According to r2SCAN meta-GGA, the orthorhombic La₂MgO₄ (010) surface in Cmce has a specific surface energy of 1.10 J/m^2. According to HSE06 hybrid DFT, orthorhombic Ca₂₃Ge₄SbO₃₂ in Amm2 has a calculated bandgap of 1.22 eV. At the r2SCAN meta-GGA level, orthorhombic Ta₂₄VW₇ in Fmmm shows a calculated density of 16.94 g/cc, an energy relative to the most stable decomposition products of 12 meV atom⁻¹, an atomisation energy per atom of 7.91 eV/atom and a density of states at the Fermi level of 0.89 per eV per atom. According to r2SCAN meta-GGA, Ca2SiSe4 in Pnma has a calculated density of 3.55 g/cc, an energy relative to the most stable decomposition products of -1 meV atom⁻¹ and an atomisation energy per atom of 4.26 eV/atom. At the r2SCAN+rVV10 level, orthorhombic NbNiAs in Pnma shows a calculated density of 8.95 g/cc, an energy relative to the most stable decomposition products of -24 meV atom⁻¹, an atomisation energy per atom of 5.53 eV/atom and a density of states at the Fermi level of 0.15 per eV per atom. According to DFT (PBEsol), the (10-12) surface of Ti3SiN2 in P63/mmc has a specific surface energy of 2.15 J/m^2. At the r2SCAN meta-GGA level, the orthorhombic FeCo₅ (131) surface in Cmmm shows an energy of adsorption of H₂O (r²SCAN meta-GGA) of -0.52 eV. According to r2SCAN+rVV10, tetragonal BaRu₂Sb₂ in I4/mmm has a modulus of elasticity in shear of 38 GPa and a Young's modulus E of 97 GPa. At the r2SCANh level, monoclinic Lu₁₂NbSb₃O₂₈ in C2/m shows a net magnetic moment μ of 0.00 Bohr magnetons per atom. According to r2SCAN+U, a neutral Mn vacancy in Ca4MnF10 in R-3m (Mn-rich) has a formation energy of 5.63 eV. According to r2SCAN meta-GGA, monoclinic Rb₂InGe₄As₇ in Cm has an E_form of -0.27 eV/atom. According to HSE06+D3, tetragonal KInTe₂ in I4/mcm has a net magnetic moment μ of 0.00 Bohr magnetons per atom.